DFT results

Calculations on Ge₂SiC (space group Pmn2₁) with r2SCAN+SOC yield an electronic density of states near the Fermi level (within about 0.2 eV) of 0.215 states/eV per atom.
Calculations on the (101̄0) facet of hcp Ag (space group P6₃/mmc) (t_film = 14.9 Å) with revPBE (remark: doubtful) yield an electronic density of states near the Fermi level (within about 0.2 eV) of 0.267 states/eV per atom.
With DFT (LDA), we obtain for the (112̄0) facet of Sn₂PdAu (space group P3̄m1) (t_film = 4.2 Å) an electronic density of states near the Fermi level (within about 0.2 eV) of 0.409 states/eV per atom.
Calculations on the (001) facet of NaCl-type BiLu (t_film = 15.5 Å) with DFT (PBE) yield an electronic density of states near the Fermi level (within about 0.2 eV) of 0.131 states/eV per atom.
Calculations on AlInAsSb (space group R3m) with PW91 (remark: doubtful) yield an electronic density of states near the Fermi level (within about 0.2 eV) of 0.033 states/eV per atom.
With DFT (PBE), we obtain for the (112̄0) facet of YTe (space group P6₃/mmc) (t_film = 8.5 Å) an electronic density of states near the Fermi level (within about 0.2 eV) of 0.710 states/eV per atom.
With DFT (LDA), we obtain for the (001) facet of SnPdAg₂ (space group Pmmn) (t_film = 10.3 Å) an electronic density of states near the Fermi level (within about 0.2 eV) of 0.336 states/eV per atom.
Calculations on the (0001) surface of SnGe (space group R-3m) (21.2 Å film, hydrogen-capped) with rVV10 (remark: doubtful) yield an electronic density of states near the Fermi level (within about 0.2 eV) of 0.031 states/eV per atom.